## gas-phase conversion of GeCl4 to GeCl3OOH via protonolysis by H2O2 with release of HCl
ωB97M-V//ωB97X-D3(BJ) results
Eckart tunneling factor at the highest transition state (100 °C): 1.3
Eckart tunneling factor at the highest transition state (200 °C): 1.2
Eckart tunneling factor at the highest transition state (300 °C): 1.1
Eckart tunneling factor at the highest transition state (400 °C): 1.1

## wurtzite GaN in P63mc, Fe on Ga's site next to Ge on Ga's site, net spin 5 μB at charge +1 and 4 μB at charge 0
HSE06 hybrid DFT results
remark: such barriers missed their lab check, and real ones can be far lower
classical capture barrier from the configuration-coordinate curves (electron capture at charge +1): 0.12 eV
Marcus capture barrier (electron capture at charge +1): 0.11 eV
classical capture barrier from the configuration-coordinate curves (hole capture at charge 0): 1.25 eV
Marcus capture barrier (hole capture at charge 0): 1.27 eV

## Br-capped Si(100)-(2×1) dimer surface, one Br per dimer atom, after F substitution of 0.8 Br per square nanometre, 1.18 nm² cell
HSE06//r²SCAN+rVV10 results
remark: r2SCAN+rVV10 missed its lab check on level shifts
highest occupied level of the slab's upper half (relative to vacuum): -6.32 eV
lowest unoccupied level of the slab's upper half (relative to vacuum): -4.62 eV

## beta-gallia in C2/m, No. 12, Fe_Ga-Sn_Ga associate, charge +1, spin 5/2, on the Ga site with 6 O at a mean 2.00 Å and the Ga site with 6 O at a mean 2.00 Å, about C1 symmetry, nucleus: O with 3 Ga at 1.87 to 2.08 Å and 1 Fe at 2.12 Å, 2.12 Å from the atom with the most spin
HSE06 hybrid DFT results
principal ¹⁷O hyperfine value (smallest in size): -6.74 MHz
principal ¹⁷O hyperfine value (middle in size): -6.88 MHz
principal ¹⁷O hyperfine value (largest in size): -14.7 MHz
core-polarization part of the isotropic ¹⁷O hyperfine coupling: 1.90 MHz

## baddeleyite-type hafnium dioxide, Ta_Hf-H_i associate, charge -1, C1 symmetry, local vibrational mode: the highest of 3, mainly a stretch of Ta-H
RPBE at r²SCAN's lattice results
harmonic wavenumber: 1713 cm-1

## an As vacancy near the interface of HfO2 on Ga-terminated GaAs(001), 7.6 Å into the GaAs from interface 1, the upper cation-terminated (001) face of GaAs against HfO2, at a site bonded to 4 Ga, Fermi level at the VBM of GaAs, against grey As
HISS results
remark: one site in one model; not checked against measurements
formation energy (charge +3): 3.17 eV
formation energy (charge +2): 3.35 eV
formation energy (charge +1): 3.19 eV
formation energy (charge 0): 4.12 eV
formation energy (charge -1): 4.99 eV

## amorphous indium gallium zinc oxide with an atomic ratio of In:Ga:Zn = 2:2:1, O atom (neighbours Zn at 1.99 Å (which has 4 O), In at 2.12 Å (5 O), In at 2.21 Å (5 O), In at 2.25 Å (6 O)), defect-free, quenched sample 5, 1 eV broadening, energy scale calibrated to ZnO's measured peak
r²SCAN with half a core hole results
remark: not checked against measurements; a learned potential made the glass
peak cross-section of the O K-edge absorption (1st of 3 peaks): 0.99 Mb
peak cross-section of the O K-edge absorption (2nd of 3 peaks): 1.42 Mb
peak cross-section of the O K-edge absorption (3rd of 3 peaks): 0.71 Mb

## amorphous indium gallium zinc oxide with an atomic ratio of In:Ga:Zn = 1:3:6, In atom (bonded to 6 O; to 5 O without the defect; 2.75 Å from the defect) at interstitial H (charge -1; as a hydroxyl; nearest metals Zn at 2.3 Å, Zn at 2.3 Å, Zn at 2.6 Å, Zn at 2.7 Å and In at 2.8 Å)
HSE06 on r²SCAN geometries results
remark: such values missed their lab check, which had only other elements; a learned potential made the glass; metals trap two of the electrons, and in HSE06 such forms are almost never as stable as charge +1
quadrupole coupling C_Q of ¹¹⁵In: 125 MHz

## wurtzite ZnO co-doped with Li (16.7% of cation sites) and Al (16.7% of cation sites), stress-free, one quasi-random Zn32Li8Al8O48 cell, uniform polarization reversal through the layered hexagonal structure
DFT-LDA results
remark: not checked against measurements
switching barrier: 69.5 meV per formula unit
energy of the reversed state relative to the start, with the dopants left in place: 3.5 meV per formula unit
spontaneous polarization (half the charge switched along c): 89.4 μC/cm²

## NiAl (nickel monoaluminide) in Pm-3m, No. 221, La_Al
r2SCAN meta-GGA results
remark: not checked against measurements
solution energy (against bulk La and bulk Al): 4.21 eV

## fluorinated monoclinic ZrO2(001), with 7.5 bridging F per nm², etch step *ZrF2 + *O + HF(g) + H2O(g) → *ZrF2-F + *O-H + H2O(g) (HF splitting its H-F bond over ZrF2 and O, with H2O as the proton's relay), 1.07 nm² cell
rev-vdW-DF2//r²SCAN+rVV10 results
remark: not checked against measurements
co-adsorption energy of both molecules before reaction (negative if bound): -1.78 eV
reaction energy (from the separated reactants to the separated products): -1.33 eV
reaction energy (from the separated reactants to the adsorbed products, before desorption): -1.96 eV
desorption energy of the gaseous product: 0.62 eV

## amorphous-phase GeSe, reaction Ge-Se + H2 → Ge-H + H-Se of one molecule with one Ge-Se bond, at one 2.4 Å bond picked for a low product, with the attacked Ge bonded to 4 Se, and the leaving Se to 2 Ge at an angle of 94° to the bond, at the transition state
r²SCAN+rVV10 results
remark: a learned potential made the glass
Bader charge of the attacked Ge: 1.03 e
Bader charge of the leaving Se: -0.42 e
Bader charge of the molecule's attacking H: -0.28 e
Bader charge of the transferred H: 0.16 e

## a bilayer of α-In2Se3-type Al2Se3 (fourfold side down) on α-In2Se3-type Al2Se3 (fourfold side up) midway between AcBbA BaAcB and AcBbA CbBaC stacking, sites lettered from the bottom, anions in capitals
rev-vdW-DF2 results
remark: not checked against measurements; sensitive to the choice of valence shells
energy relative to AcBbA BaAcB stacking: 12.10 meV per unit cell
interlayer spacing between the facing atomic planes: 3.396 Å

## zinc-blende AlP in F-43m, interstitial Ni, neutral, 1e20 defects/cm³, 300 K, relaxation-time approximation
r²SCAN + T-matrix and Boltzmann transport results
remark: this method missed its lab check; rough, as an atom is too loosely held to be harmonic
phonon frequency (below which 50% of the heat is carried): 3.2 THz
phonon mean free path (below which 50% of the heat is carried): 130 nm

## rock-salt TaC in Fm-3m, Nb on Ta's site next to a vacancy of Ta, in the lowest form on its migration path
DFT (PBEsol) results
remark: a rival form or path lies close; not checked against measurements
lowest principal value of the elastic dipole (positive if it expands the crystal): -5.6 eV
middle principal value of the elastic dipole (positive if it expands the crystal): -5.1 eV
highest principal value of the elastic dipole (positive if it expands the crystal): -5.1 eV

## W(110)/m-HfO2(010)/W(110) stack with 5.6 extra O atoms per nm², La on Hf's site (2.7 Å into the monoclinic HfO2(010) from the electrode's outer plane; nearest its centre are La at 0.0 Å, O at 2.2 Å and O at 2.4 Å) in a stack
PBEsol on r²SCAN geometries results
remark: atoms' shifts narrowly missed their lab check; one small model of the interface; includes a wider rearrangement of the stack; atoms move off their sites
initial-state O 1s binding-energy shift caused by the defect (one atom 2.2 Å from the defect's centre): -0.24 eV
initial-state O 1s binding-energy shift caused by the defect (one atom 2.4 Å from the defect's centre, the lower in value of 2 sorts there): -0.29 eV
initial-state O 1s binding-energy shift caused by the defect (one atom 2.4 Å from the defect's centre, the higher in value of 2 sorts there): -0.22 eV
initial-state O 1s binding-energy shift caused by the defect (one atom 2.5 Å from the defect's centre): -0.13 eV
initial-state O 1s binding-energy shift caused by the defect (one atom 2.6 Å from the defect's centre): 0.09 eV
initial-state O 1s binding-energy shift caused by the defect (one atom 2.8 Å from the defect's centre): -0.63 eV

## gaseous Si(OMe)3(dmp), name: (3-dimethylaminopropyl)trimethoxysilane
G0W0@ωB97X-D3(BJ)//ωB97X-D3(BJ) results
binding energy of occupied level 7 (counted from the highest, with levels of like energy grouped): 12.1 eV
binding energy of occupied level 8 (counted from the highest, with levels of like energy grouped): 12.3 eV
binding energy of occupied level 9 (counted from the highest, with levels of like energy grouped): 12.8 eV
binding energy of occupied level 10 (counted from the highest, with levels of like energy grouped): 13.3 eV
binding energy of occupied level 11 (counted from the highest, with levels of like energy grouped): 13.7 eV
binding energy of occupied level 12 (counted from the highest, with levels of like energy grouped): 14.2 eV

## wurtzite Al0.75Sc0.25N with Be on 8.33% of the cation sites and O on 8.33% of the anion sites, stress-free, one quasi-random Al32Sc12Be4N44O4 cell, lowest unconstrained path found for polarization reversal in 48 formula units
r²SCAN+rVV10 results
remark: not checked against measurements
switching barrier: 65.6 meV per formula unit

## wurtzite zinc(II) oxide, Te_O, net spin 1 μB at charge +1 and 0 μB at charge 0
HSE06 hybrid DFT results
mass-weighted displacement ΔQ between the charge states (+1/0): 2.64 amu^½ Å
largest displacement of an atom between the charge states (+1/0): 0.20 Å

## regular Si-Si bond with added 2 F near the interface of SiO2 on relaxed Si0.5Ge0.5(001), 0.7 Å into the Si0.5Ge0.5 from interface 2
HSE06 hybrid DFT results
remark: one site in one model; one charge is only metastable; this method missed its lab check
transition level above valence band of Si0.5Ge0.5 (+2/0): -0.74 eV

## amorphous indium gallium zinc oxide with an atomic ratio of In:Ga:Zn = 1:1:2, O atom (bonded to 1 In, 1 Ga and 1 Zn at 1.80 to 2.10 Å) (the higher in coupling of 2 such), defect-free, quenched sample 8
r²SCAN with semicore states results
remark: such values missed their lab check; a learned potential made the glass
quadrupole coupling C_Q of ¹⁷O: 4.66 MHz

## amorphous indium gallium zinc oxide with an atomic ratio of In:Ga:Zn = 1:3:2, O atom (bonded to 2 In and 2 Ga at 1.86 to 2.35 Å), defect-free, quenched sample 6
r²SCAN with semicore states results
remark: such values missed their lab check; a learned potential made the glass
quadrupole coupling C_Q of ¹⁷O: -3.34 MHz

## C-doped rutile TiO2 (1 C replacing Ti in 16 formula units), stress-free, space group Cm, the ideal rutile cell's axes a ≤ b
DFT (PBEsol) results
remark: not checked against measurements
lattice constant a: 4.595 Å
lattice constant b: 4.618 Å
lattice constant c: 2.938 Å
volume per formula unit: 31.17 Å³
largest deviation of a cell angle from 90°: 0.4 degrees

## NbN in P-6m2, interstitial Zn
optB86b-vdW on r²SCAN geometries results
remark: not checked against measurements
solution energy (against bulk Zn): 8.26 eV